Calculated properties

Crystal & Method & Remark & Activation barrier from the separately adsorbed reactants [eV] \\
\hline
RuCl₄* + SiH₃* → RuCl₃* + SiH₃Cl* on Ru/Si-terminated RuSi(110) (CsCl-type) & optB88-vdW//rev-vdW-DF2 & the same calculation in rev-vdW-DF2 missed its lab check; the saddle is only one stage's, and another may be higher; DFT didn't follow the whole path & 0.61 \\